DFT results

7.6 HCl/nm² adsorbed on hydroxylated monoclinic HfO2(001) with an initial bridging-OH coverage of 7.6 nm⁻², A = 1.05 nm² per surface cell by r²SCAN+rVV10 => mean atoms-in-molecules (AIM) charge by Bader partitioning for added Cl with Hf coordination number 1 -0.70 e, mean bonded Cl-Hf interatomic distance, added Cl attached to 1 Hf 2.573 Å
β-Si3N4(0001) with surface group densities of 6.0 nm⁻² for NH2 and 6.0 nm⁻² for NH, etch step (*N)2(*NH)SiCl + HF(g) → (*N)2SiClF···*NH2 (HF adding across the Si-N back bond (to *NH)), 1.50 nm² slab model by HSE06-D3(BJ)//r²SCAN+rVV10 with a CCSD(T) cluster correction (remark: r2SCAN+rVV10 missed its lab check on barriers) => activation energy Ea with respect to the adsorbed reactant state 1.76 eV, transition-state energy relative to the separated reactants 1.07 eV, Ea (reverse) 0.69 eV
bixbyite In2O3, point defect Cl_O, charge state +1 by DFT (PBEsol) => separation between chlorine and its 4th closest neighboring indium atom 2.64 Å, k_stretch(Cl–In) for the 4th nearest In 2.6 eV/Å²
Au_2/WC(0001)-W (clean surface, W-terminated), most favorable adsorption geometry found, cluster unreacted with the surface by RPBE (remark: the same calculation in r2SCAN+rVV10 missed its lab check) => Eb/n relative to isolated adatoms (positive = attractive) -0.06 eV, dissociation energy for loss of one atom as an isolated adatom -0.12 eV, formation energy per atom with respect to bulk metal -0.52 eV, Eb/n relative to isolated gas-phase atoms (positive = bound) 2.98 eV